- Mo2C (space group Pbcn), solute In atoms, rich limits from the elemental reference phases or the onset of spontaneous vacancy formation, neglecting secondary compound phases: optB86b-vdW on r²SCAN geometries (remark: the same calculation in r2SCAN missed its lab check) Mo-rich equilibrium activation enthalpy of diffusion via V_Mo, with its most stable site as the zero of energy 5.23 eV, Q (V_Mo mechanism, equilibrium, C-rich, from the most stable site) 4.95 eV
- MoN (space group Pnma), dissolved Ga, rich limits set by the pure elements or spontaneous vacancies, ignoring other compounds: RPBE on r²SCAN geometries (remark: the same calculation in r2SCAN missed its lab check; the perfect host can distort, which makes this less sure; this route is in doubt) Mo-rich equilibrium activation enthalpy of diffusion via V_Mo, with its most stable site as the zero of energy 2.94 eV, Q (V_Mo mechanism, equilibrium, N-rich, from the most stable site) 2.51 eV